First-principles data

r2SCAN+rVV10 predicts that C8H8N2O3 (P-1) has a bulk/shear modulus ratio of 2.43, a longitudinal wave velocity of 4.07 km/s, a transverse speed of sound of 2.10 km/s, a mean sound velocity vm of 2.35 km/s, a Debye temperature θD of 335 K and a glass limit of κ_lat of 1.1 W/(m K).